Simulation summary

Calculations on a Ga atom (neighbours O at 1.85, 1.86 and 1.88 Å; nearest metal Ga at 2.92 Å; 1.64 Å from the defect) with the most spin in its sphere at an O vacancy (charge +1; the missing O was bonded to 3 Ga; nearest metals Ga at 1.6 Å, Ga at 1.8 Å, Ga at 2.4 Å, Ga at 3.6 Å and Ga at 3.7 Å) in a-In–Ga–Zn–O with cation ratio In:Ga:Zn = 1:4:1 with HSE06 on r2SCAN geometries (remark: a learned potential made the glass; this form is never the stable one in HSE06) yield an integrated s spin density within the atom's PAW sphere of 0.072 electrons, a p-orbital spin population in the atom's PAW sphere of 0.091 electrons and a l = 2 spin population in the atom's PAW augmentation sphere of 0.014 electrons.
With HSE06 on r2SCAN geometries, we obtain for a Zn atom (neighbours O at 1.82, 1.90 and 2.18 Å; nearest metal Ga at 2.75 Å; 1.68 Å from the defect) at an O vacancy (charge +1; the missing O was bonded to 1 In, 1 Ga and 1 Zn; nearest metals Zn at 1.7 Å, Ga at 2.1 Å, In at 2.5 Å, Ga at 3.2 Å and Ga at 3.5 Å) in a-InGaZnO4 cooled at a rate of 270 × 10¹² K/s (remark: a learned potential made the glass; this form is never the stable one in HSE06) an integrated s spin density within the atom's PAW sphere of 0.028 electrons, a p-orbital spin population in the atom's PAW sphere of 0.045 electrons and a l = 2 spin population in the atom's PAW augmentation sphere of 0.016 electrons.
With r2SCAN, we obtain for an O atom (neighbours Zn at 1.99 Å (which has 4 O), In at 2.13 Å (4 O), In at 2.26 Å (6 O), In at 2.38 Å (5 O); 2.69 Å from the defect) at interstitial H (charge 0; as H on metal; nearest metals In at 1.9 Å, Ga at 2.5 Å, In at 3.0 Å, Zn at 3.2 Å and In at 3.3 Å) in amorphous In-Ga-Zn oxide (In:Ga:Zn = 2:1:1) (remark: a learned potential made the glass; the structure isn't a minimum in HSE06; this form is never the stable one in HSE06) an integrated s spin density within the atom's PAW sphere of 0.003 electrons and a p-orbital spin population in the atom's PAW sphere of 0.146 electrons.
Calculations on an O atom (neighbours Ga at 1.84 Å (which has 4 O), Ga at 1.87 Å (5 O), Ga at 1.96 Å (3 O); 2.93 Å from the defect) at an O vacancy holding one H (charge 0; as H on metal; the missing O was bonded to 3 Ga; nearest metals Ga at 1.8 Å, Ga at 2.0 Å, Ga at 2.1 Å, Ga at 3.2 Å and Ga at 3.4 Å) in amorphous ternary oxide containing gallium and zinc in a mole ratio of 5 to 1 with LAK on r2SCAN geometries (remark: a learned potential made the glass; it may ionize in a larger cell; this form is never the stable one in HSE06) yield an integrated s spin density within the atom's PAW sphere of 0.013 electrons and a p-orbital spin population in the atom's PAW sphere of 0.037 electrons.
With r2SCAN, we obtain for an O atom (neighbours Ga at 1.83 Å (which has 4 O), Ga at 1.89 Å (3 O), Ga at 1.91 Å (5 O); 2.71 Å from the defect) at an O vacancy holding one H (charge 0; as H on metal; the missing O was bonded to 3 Ga; nearest metals Ga at 1.7 Å, Ga at 2.0 Å, Ga at 2.1 Å, Ga at 3.4 Å and Ga at 3.6 Å) in a-In–Ga–Zn–O with cation ratio In:Ga:Zn = 1:3:2 (remark: a learned potential made the glass; this form is never the stable one in HSE06) an integrated s spin density within the atom's PAW sphere of 0.004 electrons and a p-orbital spin population in the atom's PAW sphere of 0.035 electrons.
Calculations on an In atom (neighbours O at 2.04, 2.11, 2.18, 2.28 and 2.39 Å; H at 1.95 Å; nearest metal Ga at 2.95 Å; 1.95 Å from the defect) at interstitial H (charge 0; as H on metal; nearest metals In at 1.9 Å, Ga at 2.3 Å, In at 2.5 Å, Ga at 2.9 Å and In at 3.1 Å) in amorphous ternary oxide containing indium and gallium in a mole ratio of 1 to 1 with HSE06 on r2SCAN geometries (remark: a learned potential made the glass; the structure isn't a minimum in HSE06; this form is never the stable one in HSE06) yield an integrated s spin density within the atom's PAW sphere of -0.014 electrons, a p-orbital spin population in the atom's PAW sphere of 0.019 electrons and a l = 2 spin population in the atom's PAW augmentation sphere of 0.027 electrons.
With HSE06 on r2SCAN geometries, we obtain for a Ga atom (neighbours O at 1.83, 1.91, 1.97, 1.98 and 1.98 Å; nearest metal Ga at 2.72 Å; 4.62 Å from the defect) at an O vacancy (charge +1; the missing O was bonded to 3 Ga; nearest metals Ga at 1.7 Å, Ga at 2.1 Å, Ga at 2.4 Å, Ga at 2.6 Å and Ga at 3.3 Å) in Ga2O3 in the amorphous phase (remark: a learned potential made the glass; this form is never the stable one in HSE06) an integrated s spin density within the atom's PAW sphere of 0.002 electrons, a p-orbital spin population in the atom's PAW sphere of 0.002 electrons and a l = 2 spin population in the atom's PAW augmentation sphere of 0.001 electrons.
With LAK on r2SCAN geometries, we obtain for an O atom (neighbours Ga at 1.84 Å (which has 4 O), Ga at 1.87 Å (3 O), Zn at 1.96 Å (3 O); 3.02 Å from the defect) at an O vacancy holding two H (charge +1; as H2; the missing O was bonded to 2 Ga and 2 Zn; nearest metals Ga at 1.9 Å, Zn at 2.4 Å, Zn at 3.0 Å, Zn at 3.0 Å and Ga at 3.1 Å) in amorphous ternary oxide containing gallium and zinc in a mole ratio of 1 to 1 (remark: a learned potential made the glass; this form is never the stable one in HSE06) an integrated s spin density within the atom's PAW sphere of 0.016 electrons and a p-orbital spin population in the atom's PAW sphere of 0.055 electrons.